[r²SCAN] monoclinic GeSi2O6 (C2), +2.4% strain applied along the [100] axis: theoretical band gap = 5.23 eV
[GW (G₀W₀@PBE)] tetragonal TiZrPb2O6 (P4mm), -3% strain applied along the [110] axis: theoretical band gap = 3.06 eV